{"formula": "CaRhGa3", "sg": "I4mm", "case": "(100) surface, 12.6 Å film", "xc": "r²SCAN", "remark": "doubtful: the cell's symmetry or starting geometry may have kept it from a lower structure", "work function [eV]": 3.7}
{"formula": "Pd5Zn4Al", "sg": "P4/mmm", "case": "(110) facet, 8.8-Å-thick slab", "xc": "optB88-vdW", "work function [eV]": 4.6}
{"formula": "SrCuGaN", "sg": "P4/nmm", "case": "(100) facet, 15.0-Å-thick slab", "xc": "OFR2", "work function [eV]": 2.7}
{"formula": "CaCu8As4", "sg": "I4/m", "case": "(101) facet, 3.6-Å-thick slab", "xc": "r²SCAN", "work function [eV]": 4.6}
{"formula": "scandium monotelluride", "sg": "P4/nmm", "case": "(110) facet, 11.3-Å-thick slab", "xc": "HSE", "work function [eV]": 3.4}
{"formula": "Rh2In2Sn", "sg": "P4/mbm", "case": "(101) surface, 11.4 Å film", "xc": "r²SCAN+SOC", "work function [eV]": 4.5}
{"formula": "Hf4CuZn3", "sg": "P4/mmm", "case": "(110) facet, 9.1-Å-thick slab", "xc": "HSE", "work function [eV]": 4.3}
{"formula": "Ni4Al", "sg": "Imma", "case": "(100) facet, 7.6-Å-thick slab", "xc": "GGA-PBEsol", "work function [eV]": 4.9}
{"formula": "BaRh2GeP", "sg": "I4mm", "case": "(100) facet, 6.0-Å-thick slab", "xc": "vdW-DF3-opt1", "work function [eV]": 3.6}
{"formula": "YNi2In", "sg": "P63/mmc", "case": "(10-10) facet, 11.3-Å-thick slab", "xc": "rMS-RPBEl", "work function [eV]": 3.3}
{"formula": "CaGaAl2", "sg": "Pnma", "case": "(001) surface, 5.6 Å film", "xc": "r²SCAN+rVV10", "remark": "doubtful", "work function [eV]": 3.8}
{"formula": "L12 Pt3Sn", "sg": "Pm-3m", "case": "(111) surface, 4.6 Å film", "xc": "r²SCAN", "work function [eV]": 5.1}
{"formula": "Mg4Sc3Ag", "sg": "P4/mmm", "case": "(110) facet, 4.9-Å-thick slab", "xc": "HSE", "work function [eV]": 3.6}
{"formula": "Mn3P", "sg": "Cmcm", "case": "(001) facet, 5.2-Å-thick slab", "xc": "GGA-PBEsol", "remark": "not the ground state; doubtful", "work function [eV]": 4.5}
{"formula": "ZrMnPt2", "sg": "I4/mmm", "case": "(100) facet, 8.0-Å-thick slab", "xc": "LDA", "work function [eV]": 4.1}
{"formula": "AgInSn3", "sg": "C2/m", "case": "(001) surface, 11.6 Å film", "xc": "v2-sregTM", "work function [eV]": 4.1}
{"formula": "ZrCoSi", "sg": "P4/nmm", "case": "(100) surface, 16.7 Å film", "xc": "v2-sregTM", "work function [eV]": 4.0}
{"formula": "Ti4In2C", "sg": "I41/amd", "case": "(001) surface, 6.4 Å film", "xc": "MS-B86bl", "work function [eV]": 3.8}
{"formula": "CaBSi", "sg": "P-6m2", "case": "(11-20) facet, 10.6-Å-thick slab", "xc": "WC", "work function [eV]": 3.4}
{"formula": "WRh3", "sg": "P63/mmc", "case": "(10-11) facet, 12.7-Å-thick slab", "xc": "r²SCAN+SOC", "work function [eV]": 4.6}
{"formula": "Mg2AuAg", "case": "(110) slab, around 9 angstroms thick, outermost silver swapped out for palladium", "xc": "r²SCAN", "remark": "doubtful: the k-mesh, or the interpolation on it, may be too coarse", "work function [eV]": 4.1}
{"formula": "YAgSn", "case": "(10-10) slab, ca. 8 Å thick", "xc": "GGA-PBEsol", "work function [eV]": 4.6}
{"formula": "ZrWO4", "sg": "I41/amd", "case": "(110) facet, 3.5-Å-thick slab", "xc": "GGA-PBEsol", "work function [eV]": 3.5}
{"formula": "Ag2HfCl6", "case": "lead at the silver position (Pb_Ag) in a sheet, 1 in every 8 substituted", "xc": "r²SCAN+rVV10", "work function [eV]": 3.9}